Computed values

[MS2] Au3Cu2 (P-3m1): density of states within about 0.2 eV of the Fermi level = 0.330 states/eV per atom
[PBEsol] Zr10PdPt (C2/m): volume = 21 Å³/atom